Computed values

TiMo3 (No. 11)
functional: DFT (r2SCAN)
formation energy per atom: -0.14 eV atom⁻¹

Co5Ni7 (No. 65)
functional: DFT (r2SCAN)
formation energy per atom: 0.00 eV atom⁻¹

PtCu3Au2 (No. 65)
functional: DFT (r2SCAN)
formation energy per atom: -0.11 eV atom⁻¹

BiCu2Te3 (No. 9)
functional: r2SCAN+rVV10
formation energy per atom: -0.05 eV atom⁻¹